First-principles data

Formula & Symmetry & Case & Theory & Remark & Seebeck coefficient at 300 K (doping 1e+18 per cm³) [μV/K] & Seebeck coefficient at 300 K (doping 1e+19 per cm³) [μV/K] & Seebeck coefficient at 300 K (doping 1e+20 per cm³) [μV/K] & Seebeck coefficient at 300 K (doping 1e+21 per cm³) [μV/K] \\
\hline
NaBaP & P-62m & holes & HSE06 with spin–orbit coupling & - & 406 & 215 & 77 & 51 \\
SnCdCu$_2$TeSe$_3$ & Cm, No. 8 & holes & r2SCAN with spin–orbit coupling & The undoped crystal's own electrons and holes change the coefficient by 10 μV/K or more up to 10¹⁹ per cm³ at 300 K, up to 10²⁰ at 600 K and up to 10²⁰ at 900 K, and the second set's often at heavier doping and lower temperature too. Those values, of which some even have their sign reversed, hang on the gap, and on giving electrons and holes the same relaxation time. r2SCAN usually makes a gap too narrow. HSE06 gives these bands a gap of 0.53 eV & -36 & 184 & 126 & 57 \\